{"formula": "Ti4Ni2O", "sg": "Fd-3m", "xc": "DFT-r2SCAN", "shear elastic modulus [GPa]": 100, "Young modulus [GPa]": 251, "measured": "Ti4Ni2O (phase not stated): Young's modulus = 261.9 GPa (reaction phase in brazed joint, nanoindentation)"}
{"formula": "double perovskite Sr2InOsO6", "xc": "DFT-r2SCAN", "shear elastic modulus [GPa]": 70, "Young modulus [GPa]": 184}
{"formula": "K1 Sb2 Se4", "sg": "P-1", "xc": "r2SCAN+rVV10", "shear elastic modulus [GPa]": 9, "Young modulus [GPa]": 25}
{"formula": "Ni1 P1 Sc1", "sg": "Pnma", "xc": "DFT-r2SCAN", "shear elastic modulus [GPa]": 97, "Young modulus [GPa]": 242}
{"formula": "Ge2 Ni1 Y1", "sg": "Cmcm", "xc": "r2SCAN+rVV10", "shear elastic modulus [GPa]": 48, "Young modulus [GPa]": 125}
{"formula": "Na2 S3 Si1", "sg": "Cmc2_1", "xc": "r2SCAN+rVV10", "shear elastic modulus [GPa]": 12, "Young modulus [GPa]": 33}
{"formula": "Ac1 Cs1 Nb2 O7", "sg": "P4/mmm", "xc": "DFT-r2SCAN", "shear elastic modulus [GPa]": 46, "Young modulus [GPa]": 116}
{"formula": "Ca3 Rh4 Sn4", "sg": "I-43m", "xc": "DFT-r2SCAN", "shear elastic modulus [GPa]": 26, "Young modulus [GPa]": 71}
{"formula": "Tm3Ru", "sg": "Pnma", "xc": "DFT-r2SCAN", "shear elastic modulus [GPa]": 33, "Young modulus [GPa]": 85}
{"formula": "Ir2 Ni1 Sc4", "sg": "R-3m", "xc": "DFT-r2SCAN", "shear elastic modulus [GPa]": 50, "Young modulus [GPa]": 133}
{"formula": "In5 S7 Tl1", "sg": "P2_1/m", "xc": "r2SCAN+rVV10", "shear elastic modulus [GPa]": 25, "Young modulus [GPa]": 63}
{"formula": "Ac4 Ir6 O19", "sg": "I23", "xc": "DFT-r2SCAN", "shear elastic modulus [GPa]": 67, "Young modulus [GPa]": 175}
{"formula": "C5 Ca4 Ni2 Ru1", "sg": "C2/m", "xc": "DFT-r2SCAN", "shear elastic modulus [GPa]": 31, "Young modulus [GPa]": 83}
{"formula": "B2 Ba1 Be2 O6", "sg": "Fddd", "xc": "DFT-r2SCAN", "shear elastic modulus [GPa]": 40, "Young modulus [GPa]": 105}
{"formula": "Mg3WO6", "sg": "P21/c", "xc": "DFT-r2SCAN", "shear elastic modulus [GPa]": 90, "Young modulus [GPa]": 228}
{"formula": "Ni3Si", "sg": "Pm-3n", "xc": "DFT-r2SCAN", "shear elastic modulus [GPa]": 67, "Young modulus [GPa]": 183, "measured": "Ni3Si (Pm-3m): Young's modulus = 139.3 GPa"}
{"formula": "Mg1 Se1 Te1 Zn1", "sg": "R3m", "xc": "r2SCAN+rVV10", "shear elastic modulus [GPa]": 19, "Young modulus [GPa]": 50}
{"formula": "Cd1 N2 Si1", "sg": "I-42d", "xc": "DFT-r2SCAN", "shear elastic modulus [GPa]": 96, "Young modulus [GPa]": 247}
{"formula": "Cd4O3(OH)2", "sg": "P-3m1", "xc": "r2SCAN+D4", "shear elastic modulus [GPa]": 39, "Young modulus [GPa]": 102}
{"formula": "Ni1 O8 Ta2 Zn2", "sg": "C2/c", "xc": "DFT-r2SCAN", "shear elastic modulus [GPa]": 58, "Young modulus [GPa]": 156}
{"formula": "La3 S6 Sn1", "sg": "Cm", "xc": "r2SCAN+rVV10", "shear elastic modulus [GPa]": 20, "Young modulus [GPa]": 54}
{"formula": "Ca1 O6 V4", "sg": "C2/c", "xc": "r2SCAN+U", "shear elastic modulus [GPa]": 96, "Young modulus [GPa]": 244}
{"formula": "Li1 Mn1 O4 P1", "sg": "Pnma", "xc": "r2SCAN+U", "shear elastic modulus [GPa]": 46, "Young modulus [GPa]": 119}
{"formula": "Ge1 Ni1 Tb1", "sg": "Pnma", "xc": "DFT-r2SCAN", "shear elastic modulus [GPa]": 61, "Young modulus [GPa]": 155}
{"formula": "Am1 Ba2 O6 Ti1", "sg": "P4/mmm", "xc": "DFT-r2SCAN", "shear elastic modulus [GPa]": 79, "Young modulus [GPa]": 201}
{"formula": "Al1 In1 Mn1 S4", "sg": "Pnma", "xc": "DFT-r2SCAN", "shear elastic modulus [GPa]": 30, "Young modulus [GPa]": 78}
{"formula": "Hg3 O6 W1", "sg": "P-1", "xc": "r2SCAN+rVV10", "shear elastic modulus [GPa]": 16, "Young modulus [GPa]": 45}
{"formula": "Ba2 Ge3 Pt1", "sg": "Fmmm", "xc": "DFT-r2SCAN", "shear elastic modulus [GPa]": 35, "Young modulus [GPa]": 86}
{"formula": "InSb3Se6", "sg": "P21/m", "xc": "r2SCAN+rVV10", "shear elastic modulus [GPa]": 17, "Young modulus [GPa]": 42}
{"formula": "Al5 Cd1 O8", "sg": "F-43m", "xc": "DFT-r2SCAN", "shear elastic modulus [GPa]": 57, "Young modulus [GPa]": 154}
{"formula": "ilmenite-type ZnTiO3", "sg": "R-3", "xc": "r2SCAN+U", "shear elastic modulus [GPa]": 62, "Young modulus [GPa]": 168}
{"formula": "S2 Sc5 Se5", "sg": "C2/m", "xc": "DFT-r2SCAN", "shear elastic modulus [GPa]": 42, "Young modulus [GPa]": 106}